DFT results

## In₆NP₂As₃ in P1
r2SCAN meta-GGA results
lattice constant a: 4.136 Å
lattice constant b: 7.186 Å
lattice constant c: 10.94 Å

## Sr₃Al₂MoO₉ in P3̄m1
r2SCAN meta-GGA results
lattice constant a: 5.422 Å
lattice constant c: 6.671 Å

## V₄W₃Cr in P4/mmm
r2SCAN meta-GGA results
lattice constant a: 3.031 Å
lattice constant c: 12.11 Å
density: 12.06 g/cm³
mean distance to the nearest neighbour: 2.611 Å
shortest distance between two atoms: 2.565 Å

## ordered MgSiP₁.₅As₀.₅ in C2
r2SCAN meta-GGA results
lattice constant a: 11.77 Å
lattice constant b: 5.752 Å
lattice constant c: 5.789 Å
β of the conventional cell: 118.9 °

## CaPdO₃ in P6₃22, substitutional strontium impurity at the calcium site, on 1 of 6 sublattice sites
r2SCAN meta-GGA results
lattice constant a: 5.486 Å
lattice constant c: 5.334 Å
mean distance from the doped site to its 6 nearest neighbours: 2.470 Å
change in volume per atom: 2.071 %

## gamma TiAl, substitutional hafnium impurity at the titanium site, on 1 of 16 sublattice sites
r2SCAN meta-GGA results
lattice constant a: 2.826 Å
lattice constant c: 4.062 Å
mean distance from the doped site to its 12 nearest neighbours: 2.876 Å
change in volume per atom: 1.055 %

## InBi in P6̄m2, substitutional mercury impurity at the indium site, on 1 of 18 sublattice sites
r2SCAN meta-GGA results
lattice constant a: 3.452 Å
lattice constant c: 5.793 Å
mean distance from the doped site to its 12 nearest neighbours: 3.614 Å
change in volume per atom: 1.367 %

## MgHf₄InC₂ in P6̄m2, substitutional mercury impurity at the indium site, on 1 of 4 sublattice sites
r2SCAN meta-GGA results
remark: doubtful: the k-mesh, or the interpolation on it, may be too coarse
lattice constant a: 3.293 Å
lattice constant c: 15.23 Å
mean distance from the doped site to its 12 nearest neighbours: 3.205 Å

## HfTa₄Nb₂C₇ in P1̄
r2SCAN meta-GGA results
lattice constant a: 3.174 Å
lattice constant b: 7.103 Å
lattice constant c: 7.784 Å

## β-Ge3N4 in P63/m, Si substituting for N (site 2 of 2), 1 in 16
r2SCAN meta-GGA results
lattice constant a: 8.307 Å
lattice constant c: 3.068 Å
mean distance from the doped site to its 3 nearest neighbours: 2.156 Å
change in volume per atom: 5.926 %

## SiN2 in Pa-3, Ge substituting for Si, 1 in 8
r2SCAN meta-GGA results
lattice constant a: 4.471 Å
mean distance from the doped site to its 6 nearest neighbours: 1.970 Å
change in volume per atom: 2.023 %

## Ta₂VMoC₂ in P3m1, substitutional manganese impurity at the vanadium site, on 1 of 4 sublattice sites
r2SCAN meta-GGA results
lattice constant a: 3.049 Å
lattice constant c: 9.411 Å
mean distance from the doped site to its 3 nearest neighbours: 2.003 Å
change in volume per atom: -0.895 %